formula, space group, case, theory, remark, result, measured
cesium tin tribromide, "I4/mcm, #140", on the lattice of CsPbBr3, HSE06 hybrid DFT, -, calculated smallest direct gap 1.290 eV, -
AlSb₃W₂, "P4̄m2, #115", -, r2SCAN meta-GGA, -, density 10.73 g/cm³; mean distance to the nearest neighbour 2.799 Å; lattice constant a 3.848 Å; lattice constant c 7.941 Å; mean distance from the W site to its 9 nearest neighbours 2.849 Å, -
Ge₂Ru₃Ta, "P4/mmm, #123", -, DFT (PBEsol), without LO-TO splitting, highest zone-center phonon 261 cm⁻¹, -
In₂Mg₂Sr, "I4/mmm, #139", -, AM05, -, volume 27.9 Å³ per atom, -
BaSr2TiSn2O9, P3m1, -, evGW0@r2SCAN, -, calculated band gap 5.37 eV, -
calcium indate, "Cmcm, #63", +0.5% biaxial strain in the (100) plane, DFT (PBEsol), -, volume 12.7 Å³ per atom, -
lead(II) iodide, "Pnma, #62", -, DFT (PBEsol), -, density 6.878 g/cm³; mean distance to the nearest neighbour 3.155 Å; lattice constant a 8.600 Å; lattice constant b 4.925 Å; lattice constant c 10.51 Å; mean distance from the I site to its first shell of neighbours 3.332 Å, "PbI2 (2H, P-3m1): density = 6.16 g/cm³"
AgAl₄LaMg, "P4/mmm, #123", -, SOGGA, -, lowest optical phonon at the zone centre (negative if imaginary) 91.54 cm⁻¹, -
CaO₄Rb₂Th, "P2/m, #10", "+3.6% biaxial strain in the (010) plane, other dimensions held", r2SCAN meta-GGA, -, calculated smallest direct gap 3.453 eV, -
Nb₂Ni, "I4/mcm, #140", -, PET-OMat-S (machine-learned potential), -, lowest optical phonon at the zone centre (negative if imaginary) 124.1 cm⁻¹, -
PbSe2, I4/mcm, -1.5% uniaxial strain along [100], r2SCAN meta-GGA, without LO-TO splitting, highest zone-center phonon 271 cm⁻¹, -
BrHIY, "P6₃mc, #186", +2% uniaxial strain along [0001], RS-DDH, -, calculated band gap 4.63 eV, -
AuCuPdZr, "Pmmm, #47", -, r2SCAN meta-GGA, -, volume 16.6 Å³ per atom, -
L12 Rh₃Ta, "Pm3̄m, #221", -1.2% uniaxial strain along [110], HSE06 hybrid DFT, -, "density of states within about 0.2 eV of the Fermi level 0.333 states/eV per atom; mean Fermi velocity 7.028 10⁵ m/s; energy relative to the unstrained cell 3.115 meV/atom; uniaxial stress, positive in tension -5.847 GPa", -
BaCu₂Mg₂, "I4/mmm, #139", -, PET-MAD-S 1.6 (machine-learned potential), -, formation energy -0.03 eV per atom, -
F₆NiSr, "R3̄m, #166", -3% biaxial strain in the (11-20) plane, PBE0, -, calculated band gap 4.54 eV, -
AsCd₄P₂Rb, "R3̄m, #166", -, r2SCAN meta-GGA, -, lowest optical phonon at the zone centre (negative if imaginary) 37.37 cm⁻¹, -
Cs₂F₅Mo, "P4/mmm, #123", "+1.5% biaxial strain in the (001) plane, other dimensions held", HSE06 hybrid DFT, not the ground state, lowest optical phonon at the zone centre (negative if imaginary) 33.39 cm⁻¹, -
AuCa₂P, "Fm3̄m, #225", -, DFT (PBEsol), without LO-TO splitting, highest zone-center phonon 201 cm⁻¹, -
GaInO₃, "R3c, #161", "+1.5% biaxial strain in the (0001) plane, other dimensions held", r2SCAN meta-GGA, -, calculated smallest direct gap 2.264 eV, "unstrained GaInO3 (β-Ga2O3 type, C2/m): band gap = 3.3 eV (approximate)"
Co₅Mo₂Pt, "Amm2, #38", -, r2SCAN meta-GGA, -, density of states within about 0.4 eV of the Fermi level 0.725 states/eV per atom; spin polarisation near the Fermi level 11.85 %; highest zone-centre vibration of the computed cell 277.7 cm⁻¹; largest spin moment on one atom 1.073 μB; energy of mixing from MoCo3 and MoPt3 in the P63/mmc structure -11.28 meV/atom, -
CdN₂Ta, "P4/mmm, #123", -, DFT (PBEsol), -, calculated band gap 0.00 eV, -
barium aluminum niobate, "Fm3̄m, #225", on the lattice of Ba2AlBiO6, DFT (PBEsol), -, calculated smallest direct gap 2.997 eV, -
Ag₃C₆Cs₂K, "C2/m, #12", -, r2SCAN+rVV10, doubtful: it includes the strain energy of another functional's geometry, formation energy 0.33 eV per atom, -
LiY2O3H, Immm, -, HSE06 hybrid DFT, -, calculated smallest direct gap 4.629 eV; hole mass (harmonic mean over directions) 0.772 m_e, -
GeSiSn, "P3̄m1, #164", +1.8% shear strain between [11-20] and [1-100], DFT (PBEsol), without LO-TO splitting, highest zone-center phonon 409 cm⁻¹, -
VB2, R-3m, -, HSE12s+SOC, -, calculated band gap 0.00 eV, "VB2 (phase not stated): band gap = 0 eV (metallic, no gap)"
SnPb5Si2, I-4, -, r2SCAN meta-GGA, -, lattice constant a 6.548 Å; lattice constant c 12.96 Å; density 7.240 g/cm³; mean distance to the nearest neighbour 2.767 Å; mean distance from Si to its 4 nearest neighbours 2.706 Å, -
Al₂AsIn₃N₄, "R3m, #160", -, r2SCAN meta-GGA, without LO-TO splitting, highest zone-center phonon 726 cm⁻¹, -
BaCaO₆RaSe, "F4̄3m, #216", -, PBEsol+D3(BJ), -, electron effective mass 0.49 electron masses, -
AgSc₂Si₂, "P4/mbm, #127", -, PET-OMAD-S (machine-learned potential), -, lowest optical phonon at the zone centre (negative if imaginary) 75.48 cm⁻¹, -
indium(III) nitride, "F4̄3m, #216", -1.2% uniaxial strain along [111], PBEsol on HSE06 bands with spin–orbit coupling, doubtful, "hole mobility at 300 K (mean over directions) 139.4 cm²/(V s); hole mobility at 300 K (along the stress) 284.4 cm²/(V s); hole mobility at 300 K (across the stress, on average) 66.89 cm²/(V s)", "unstrained InN (wurtzite, P63mc): hole mobility = 30 cm²/(V s) (300 K)"